| Formula | Space group | Case | Theory | min. optical phonon freq. at Γ (imag. as negative) [cm-1] |
|---|---|---|---|---|
| As1 Ga1 In1 Sb1 | R3m | - | PW91 | 43.46 |
| Hg2 Se1 Te1 | R3m | - | DFT (PBEsol) | 19.80 |
| antiperovskite Ca3SnO | Pm-3m | -0.75% isotropic strain within the (001) plane | optB86b-vdW | 117.9 |
| Al1 Cu1 | Pmmn | +3.6% biaxial (010) strain at constant perpendicular cell length | DFT (PBE) | 103.9 |
| Ge1 Si7 | P-43m | -2.25% isotropic strain within the (001) plane | DFT-LDA | 98.90 |
| Na2O (sodium monoxide) | Pn-3m | under an applied pressure of 2 GPa | DFT-LDA | -92.26 |
| YAlO3 (yttrium monoaluminate) | R-3c | +1.5% biaxial (0001) strain at constant perpendicular cell length | PET-MAD-S 1.6 (machine-learned potential) | -46.18 |
| Fe2 Mn1 Ni3 | P4/mmm | - | MEAM (force field) | 81.55 |
| Ga1 In1 S1 Se1 | P-6m2 | -1.5% isotropic strain within the (0001) plane | PET-OMAD-S+D3(BJ) (machine-learned potential) | 24.07 |
| InBr | Cmcm | - | DFT (PBE) | 17.15 |
| Ga1 N2 Sc1 | P4/mmm | - | DFT (PBEsol) | 100.4 |
| Ga1 In1 N2 | P3m1 | -4.5% [1-100] uniaxial strain, lateral dimensions fixed | GFN1-xTB (tight binding) | 76.43 |